Simulation summary

According to r2SCAN, orthorhombic BaLuCdPSe2 in Cmcm has an electronic dielectric permittivity εel (r2SCAN meta-GGA) of 7.27. According to r2SCAN, orthorhombic Si3C3H4 in C222_1 has an electronic dielectric permittivity εel (r2SCAN meta-GGA) of 4.03. At the r2SCAN level, Zn3Ga7Ge3N13 in P63 shows an electronic dielectric permittivity εel (r2SCAN meta-GGA) of 5.61. According to r2SCAN, Ga2Si3O9 in P-1 has an electronic dielectric permittivity εel (r2SCAN meta-GGA) of 3.50. According to r2SCAN, RbReO4 in I41/a has an electronic dielectric permittivity εel (r2SCAN meta-GGA) of 2.57. At the r2SCAN level, monoclinic GeSeS in P2_1/c shows an electronic dielectric permittivity εel (r2SCAN meta-GGA) of 5.10. At the r2SCAN level, trigonal LaZnAsTe in P3m1 shows an electronic dielectric permittivity εel (r2SCAN meta-GGA) of 11.59. At the r2SCAN level, Cu3TaSe2S2 in Cmm2 shows an electronic dielectric permittivity εel (r2SCAN meta-GGA) of 6.22. According to r2SCAN, monoclinic Cs11La13N2S23 in Pm has an electronic dielectric permittivity εel (r2SCAN meta-GGA) of 4.68. At the r2SCAN level, Cu2HfI6 in P21/c shows an electronic dielectric permittivity εel (r2SCAN meta-GGA) of 4.95. At the r2SCAN level, Dy3Sc2Ga3O12 garnet shows an electronic dielectric permittivity εel (r2SCAN meta-GGA) of 3.92. According to r2SCAN, monoclinic LuCuSe2 in C2/m has an electronic dielectric permittivity εel (r2SCAN meta-GGA) of 8.25. According to r2SCAN, orthorhombic CuAlTeS in Pmc2_1 has an electronic dielectric permittivity εel (r2SCAN meta-GGA) of 7.40. At the r2SCAN level, monoclinic HfSn3O8 in P2 shows an electronic dielectric permittivity εel (r2SCAN meta-GGA) of 4.20. According to r2SCAN, orthorhombic BaCaSi in Pnma has an electronic dielectric permittivity εel (r2SCAN meta-GGA) of 14.04. According to r2SCAN, trigonal Sr3Ga3Ge2SbO14 in P321 has an electronic dielectric permittivity εel (r2SCAN meta-GGA) of 3.25. At the r2SCAN level, orthorhombic Rb5Li4CuMg2Zn3TeS9 in Imm2 shows an electronic dielectric permittivity εel (r2SCAN meta-GGA) of 4.18. At the r2SCAN level, hexagonal Th3Sb2F6 in P-62m shows an electronic dielectric permittivity εel (r2SCAN meta-GGA) of 7.99. According to r2SCAN, tetragonal CuZn2GaTe4 in I-42m has an electronic dielectric permittivity εel (r2SCAN meta-GGA) of 9.38. At the r2SCAN level, Cs2Te in Pnma shows an electronic dielectric permittivity εel (r2SCAN meta-GGA) of 4.09. At the r2SCAN level, monoclinic YPaO4 in C2/m shows an electronic dielectric permittivity εel (r2SCAN meta-GGA) of 4.98. At the r2SCAN level, rhombohedral ordered AlSe0.5S0.5 in R3m shows an electronic dielectric permittivity εel (r2SCAN meta-GGA) of 5.34. At the r2SCAN level, tetragonal Hg2CdZnS4 in P-4 shows an electronic dielectric permittivity εel (r2SCAN meta-GGA) of 7.53. According to r2SCAN, trigonal BiAlWO6 in P31c has an electronic dielectric permittivity εel (r2SCAN meta-GGA) of 5.07.